Calculated properties

| crystal | symmetry | case | theory | remark | result |
|---|---|---|---|---|---|
| a free-standing (100) film of 6 cation layers cut from non-polar orthorhombic (Pbcn) Hf0.5Zr0.5O2 | - | indexed on a 4.9 × 5.7 × 5.2 Å cell, Hf and Zr in alternate planes, with 1 × (O replaced by NH) on each face per 30 Å² cell | r2SCAN+rVV10 | not checked against measurements; it may have no barrier to the lower form; only metastable | interlayer relaxation between cation layers 1 and 2 relative to the bulk (numbered from the surface, averaged over both faces) -9.9 %; interlayer relaxation between cation layers 2 and 3 relative to the bulk (numbered from the surface, averaged over both faces) 1.8 %; interlayer relaxation between cation layers 3 and 4 relative to the bulk (numbered from the surface, averaged over both faces) -0.8 % |
| Al(CH$_3$)$_2$Cl adsorbed on Al/Ni-terminated NiAl(110) precovered with 1.2 iPr-dad per nm² | - | 1.64 nm² cell, iPr-dad: 1,4-diisopropyl-1,4-diazabutadiene | r2SCAN+rVV10//rev-vdW-DF2 | the same calculation in rev-vdW-DF2 missed its lab check on clean surfaces; the clean surface's cell may differ in width | adsorption energy penalty vs. the clean surface (positive = weaker binding) -0.24 eV |
| Ga$_2$O$_3$ in the amorphous state | - | O atom (bonded to 4 Ga; to 3 Ga without the defect; 3.77 Å from the defect) at interstitial H (charge -1; as H on metal; nearest metals Ga at 1.6 Å, Ga at 1.8 Å, Ga at 2.8 Å, Ga at 2.9 Å and Ga at 3.0 Å) | r2SCAN | not checked against measurements; a learned potential made the glass; usually not the lowest form at this charge; without the cell's charged background, about 0.2 eV higher per unit of positive charge; with the core hole its sign may differ | initial-state O 1s core-level shift (CLS) from the mean O binding energy in the defect-free film -0.27 eV; initial-state O 1s core-level shift (CLS) from the same atom's binding energy in the pristine structure -0.09 eV |
| shorted capacitor of wurtzite Al0.67Sc0.33N (0001) on Pt(111) and under Ti(0001) | - | 8 cation planes thick, ordered alloy with zigzag chains of the rarer cation, fcc Pt and hcp Ti strained to fit the film, single domain, polarized away from the top interface | r2SCAN+rVV10 | not checked against measurements; an electrode reconstructed; an interface reacted | polarisation along the film normal at mid-thickness as a proportion of its bulk value 107 % |
| silicon | Fd$\bar{3}$m, #227 | Ca interstitial at the 30° Shockley partial dislocation, Burgers vector 1/6⟨112⟩, line along ⟨110⟩, glide plane (111), core structure: glide set, with its core atoms paired along the line, one defect per 15.4 Å of line | dielectric-dependent r2SCAN hybrid on r2SCAN geometries | the same calculation in r2SCAN missed its lab check | E$_b$ to the dislocation (q = +2, E$_b$ > 0 attractive) 2.58 eV |
| W(110), with half a layer of O in threefold hollows (2×1) | - | surface W atom (bonded to 2 O and 10 W, and to C of the adsorbate; 1.2 Å below the adsorbate-free surface's top heavy atom) beside reacted Mo(CO)6 (split into C5MoO5 (on O) and CO (on W)), coverage 0.88 per nm² | RPBE ΔSCF on r2SCAN+rVV10 geometries | its lab check passed, but had no case like this; other products may be lower | W 4f7/2 BE (vs. E$_F$, one-point calibration to experiment) 31.68 eV; XPS chemical shift of W 4f7/2 from the substrate component 0.29 eV |
| clean (110)-oriented GaAs surface | - | reaction CCl4(g) → CCl3* + Cl* (dissociative adsorption; CCl3 goes to the As atom and Cl to the Ga atom) at two bonded surface atoms (bare Ga and bare As), A = 1.35 nm² per surface cell | RPBE//r2SCAN+rVV10 | r2SCAN+rVV10 missed its lab check on barriers | forward reaction barrier from the adsorbed state 0.50 eV; TS energy vs. separated reactants 0.79 eV; reverse activation barrier E$_a$(rev) 1.58 eV; energetic span of the reaction path (largest rise from any state to a later one) 0.79 eV |
| Al$_3$Ni$_2$ | P$\bar{3}$m1, #164 | iodine trapped by the aluminum vacancy, lowest-energy Al site, I coordinated by 5 Ni and 6 Al, vacancy formation energy included, I referenced to I2 gas and Al to the pure element | PBEsol on rescaled r2SCAN geometries | not checked against measurements | E$_{sol}$ (no ZPE) 2.77 eV; ΔE$_{sol}$ (with r2SCAN ZPE correction) 2.79 eV |
| Pca21-phase HfO$_2$ with lanthanum on 6.25% of its cation sites, 1.56% of its O sites vacant to compensate and a further 1.56% vacant without compensation | - | 0 GPa, one Hf$_{30}$La$_2$O$_{62}$ quasirandom supercell, spatially uniform +P to −P switching, cross-plane oxygen motion through Pbcm | r2SCAN+rVV10 | an electronic state is unsure | transition-state volume per cation 32.91 Å^3 |
| overall reaction 5 TiCl$_4$(g) + 16 SiH$_2$Cl$_2$(g) ⟶ Ti$_5$Si$_3$(s) + 13 SiCl$_4$(g) + 16 H$_2$(g) | - | - | ωB97M(2) with measured sublimation enthalpies and rev-vdW-DF2's formation energy of the solid | the same calculation in ωB97M-V missed its lab check | reaction enthalpy at 298 K -1.97 eV |
| amorphous indium zinc oxide with an atomic In:Zn ratio of 2:1 | - | In atom (bonded to 6 O; 3.50 Å from the defect) at an O vacancy holding two H (charge +2; as one H on metal and a hydroxyl; the missing O was bonded to 1 In and 2 Zn; nearest metals Zn at 1.7 Å, In at 2.1 Å, Zn at 2.5 Å, In at 3.4 Å and In at 3.5 Å) | LAK on r2SCAN geometries | such values missed their lab check, which had only other elements; a learned potential made the glass | ¹¹⁵In quadrupolar coupling constant C_Q -135 MHz |
| Ge$_4$SeS$_3$ | P$\bar{1}$, #2 | Ni incorporated on the Ge sublattice, ordered alloy, Wyckoff position 2i, CN = 3 (S), d$_{avg}$ = 2.44 Å, Δμ = 0 relative to the pure elements | HSE06 | a hybrid suits this metal reservoir poorly; not checked against measurements | formation energy with the Fermi level at midgap -0.43 eV; equilibrium charge state for a mid-gap Fermi level -1 e; defect formation energy at the valence band maximum (q = 0) -0.21 eV; defect formation energy at the valence band maximum (q = -1) 0.39 eV |
| MgO | Fm-3m | Zn on Mg's site, net spin 1 μB at charge +1 and 0 μB at charge 0 | HSE06 | such energies were too low in their lab check | classical (Franck-Condon) emission energy for radiative electron capture at charge +1 5.56 eV; vertical optical ionization energy, hole to the valence band, initial charge state +1 0.98 eV |
| surface reaction OC(O)CC(O)O_ads → OC(O)CCO_ads + O_ads on single-crystal Ir(100) | - | - | optB88-vdW//rev-vdW-DF2 | not checked against measurements | energy of reaction with all species adsorbed separately 0.33 eV |
| (10$\bar{1}$4) MgCl$_2$ | - | ligand transfer Cl* + Si(CH3)3(NMe2) → NMe2* + SiCl(CH3)3, which hands NMe2 to a top Mg atom (originally bonded to 5 Cl), surface area of 1.56 nm² per cell | r2SCAN+rVV10 | not checked against measurements | E$_{ads}$ before reaction (negative = bound) -1.05 eV; ΔE$_r$ from isolated reactants to desorbed products 0.43 eV; final-state energy before desorption, relative to the separated reactants 1.11 eV |
| tungsten semicarbide | P$\bar{3}$1m, #162 | La diffusion via vacancies, occupying the W lattice site, associated with a missing W atom | r2SCAN | - | net Bader charge of the La atom in the transition state 1.16 e; local magnetic moment on La in the transition state 0 μ_B; relaxation volume at the saddle point 11.0 Å^3; minimum La-C distance at the transition state 2.44 angstrom; minimum La-W distance at the transition state 2.86 angstrom |
| amorphous indium zinc oxide with an atomic In:Zn ratio of 1:1 | - | O atom (bonded to 2 In and 2 Zn; 2.92 Å from the defect) at an O vacancy (charge 0; the missing O was bonded to 3 In and 1 Zn; nearest metals Zn at 1.6 Å, In at 2.0 Å, In at 2.0 Å, In at 2.9 Å and In at 3.1 Å) | HSE06 on r2SCAN geometries | such values missed their lab check; a learned potential made the glass | C_Q (e²qQ/h) of ¹⁷O 5.61 MHz |
| amorphous SiO$_2$ bearing F, in a rearranged configuration | - | one impact of a neutral 15 eV Ar atom, normal incidence, impact line 0.56 Å from a F atom 1.4 Å below the top and 0.92 Å from a Si atom 2.3 Å below the top, slab at 0 K | r2SCAN molecular dynamics | not checked against measurements; one trajectory, not a mean; a learned potential made the glass | number of original slab bonds still broken between the remaining atoms after relaxation 0.00; post-relaxation number of new bonds between the remaining slab atoms 0.00 |
| thermal atomic layer deposition of molybdenum on Mo(110) from bis(cyclopentadienyl)molybdenum dihydride followed by NH$_3$ and then H$_2$ | - | doses: 10 Pa for 2 s then 100 Pa for 10 s then 100 Pa for 10 s, with 5 s purges | a mean-field microkinetic model on rev-vdW-DF2 (worse than guessing on published processes) | this model missed its lab check; the precursor already loosens a ligand as it lands; the model has no sink for the precursor's carbon, so any that stays limits growth; no growth of Mo, with solid MoC favoured; that may be false, as this functional puts deposition too far uphill | net Mo atom uptake per ALD cycle at 300 °C 0.0067 atoms/nm² |
| the reaction Si3H8* → SiH3SiHSiH3* + H* on Si-terminated PtSi(011) (axes b < a < c) precovered with 3.8 CH3 per nm² | - | 1.58 nm² cell | harmonic transition-state theory on r2SCAN+rVV10//rev-vdW-DF2 | the same calculation in rev-vdW-DF2 missed its lab check on clean surfaces' barriers | lg(k$_{fwd}$/s⁻¹) at 200 °C 10.8; lg(k$_{fwd}$/s⁻¹) at 300 °C 11.0; lg(k$_{fwd}$/s⁻¹) at 400 °C 11.1; base-10 logarithm of the per-site reverse rate constant in s⁻¹ at 300 °C and unit coverages -2.4; log10 of the reactive sticking coefficient at 300 °C, neglecting site blocking by the layer -1.1 |
| hafnon (hafnium orthosilicate) | - | complex formed by Al incorporated on the Si sublattice and Si on the Hf site, charge 0, spin 1/2, about C1 symmetry, nucleus: Si with 6 O at 1.78 to 1.93 Å and 1 Si at 2.62 Å, part of the defect, 1.78 Å from the atom with the most spin | DD-PBE0 on HSE06 geometries | a lower, rearranged state exists; the isotropic part lacks core polarization | ²⁹Si Fermi contact term 20.7 MHz; silicon-29 dipolar hyperfine coupling constant (A∥ − A$_{iso}$)/2 -0.40 MHz |
| a free-standing (110) film of 10 cation layers cut from rock salt (Fm-3m) AlN | - | 2×2 cell, with 5 H2O taken up on each face per 46 Å² cell | one-shot HSE06 on r2SCAN+rVV10 orbitals and geometries | this method missed its lab check; some molecules are loosely bound and turn easily; sensitive to the arrangement of H; the k-mesh can miss a band edge | ionisation energy I from bulk E$_v$ (mean of top and bottom faces) 3.49 eV |
| aqueous cleavage of the Si-O bond of Si(SiH3)3-OH (a cluster model of silicon) by OH⁻ | - | with 3 extra explicit water molecules and 1 M etchant, via an associative route | PBE0-D3(BJ)/SMD//B3LYP-D4 | this method missed its lab check; the change with temperature is unreliable | log10 k (Eyring, per bond, k in s⁻¹, 80 °C, 1 M etchant) 3.5 |
| inward transport of sulfur atoms at the (100)-oriented copper surface | - | 1.7 S atoms/nm² coverage, out of the favoured surface site into the favoured site 2.15 to 4.3 Å below the surface | BEEF-vdW on rescaled rev-vdW-DF2 geometries | not checked against measurements; the saddle leads to a state with a displaced host atom | overall activation energy (no ZPE) 3.90 eV |
| gas-phase oxygen transfer Rh(hfac)(CO) + N2O → RhO(hfac)(CO) + N2 | - | hfac: hexafluoroacetylacetonate | PBE0-D3(BJ)//ωB97X-D3(BJ) | the same calculation in ωB97M-V missed its lab check on activation energies; a far lower saddle may exist | enthalpy of the singlet transition state relative to the separated reactants at 298 K 65.6 kJ mol⁻¹ |
| Rh(CH2CHCH2)(CO)2 adsorbed on Rh(211) precovered with 7.5 CO per nm² | - | 1.07 nm² cell | r2SCAN+rVV10//rev-vdW-DF2 | the same calculation in rev-vdW-DF2 missed its lab check on clean surfaces; the layer rearranges into a higher form than its reference, and a lower one may exist; the slab's lower magnetic state isn't used; it binds differently on the clean surface | adsorption energy penalty vs. the clean surface (positive = weaker binding) 1.60 eV |
| wurtzite GaN | P63mc | Mg on Ga's site next to Mn on Ga's site, charge 0, spin 3/2, about Cs symmetry, nucleus: Ga with 4 N at 1.93 to 2.01 Å, 3.18 Å from the atom with the most spin | HSE06 | the isotropic part lacks core polarization | principal value of A(⁶⁹Ga) closest to zero 16.8 MHz; gallium-69 hyperfine parameter along the principal axis of second-strongest coupling 17.0 MHz; ⁶⁹Ga principal hyperfine coupling constant (largest in magnitude) 19.6 MHz |
| pre-reactive complex for the protonolysis reaction RuF5 + HI → RuF4I + HF in the gas phase | - | quartet | ωB97X-D3(BJ) | - | d(H–F) for the bond formed by the reaction 2.79 angstrom; Mayer bond order of the new H–F bond made by the reaction 0.00 |
| chlorinated α-Al2O3(0001), with 5.1 terminal Cl and 5.1 bridging OH per nm² | - | reaction O-H* + ZrCl4 → O-ZrCl3* + HCl (first ligand exchange), 1.37 nm² cell | HSE06-D3(BJ)//r2SCAN+rVV10 | not checked against measurements; includes a rearrangement after desorption | desorption energy E$_{des}$ of the gaseous product -0.26 eV |
| vanadium mononitride | P$\bar{6}$m2, #187 | Os incorporated on the N sublattice, element-rich limits at μ$_i$ = μ$_i$(pure element) or where a vacancy formation energy reaches zero, other compounds neglected | optB86b-vdW on r2SCAN geometries | not checked against measurements | dissolution energy of Os from bulk Os (V-rich) 8.24 eV; dissolution energy of Os from bulk Os (N-rich) 10.97 eV |
| amorphous phase of In-Ga-Zn-O with 1:3:2 cation stoichiometry | - | O atom (bonded to 1 In, 1 Ga and 1 Zn; 3.18 Å from the defect) at an O vacancy (charge 0; the missing O was bonded to 1 In, 2 Ga and 1 Zn; nearest metals In at 1.6 Å, Ga at 2.0 Å, Zn at 2.1 Å, Ga at 2.2 Å and Zn at 3.6 Å) | r2SCAN | not checked against measurements; a learned potential made the glass; with the core hole its sign may differ | initial-state O 1s core-level shift (CLS) from the mean O binding energy in the defect-free film -0.34 eV; initial-state O 1s core-level shift (CLS) from the same atom's binding energy in the pristine structure -0.28 eV |
| Hf$_{0.5}$Zr$_{0.5}$O$_2$:(Ba,Ta) in the polar Pca2₁ phase, on 3.12% and 6.25% of cation sites respectively | - | zero external stress, one Zr$_{15}$Hf$_{14}$Ta$_2$BaO$_{64}$ SQS supercell, one domain, index 1 for the long axis and 3 for the polar axis, pointing along P relative to fluorite | HSE06 | not checked against measurements | e33 -1.44 C/m²; e31 -2.35 C/m²; e32 -1.67 C/m²; e15 -0.30 C/m²; e24 0.70 C/m² |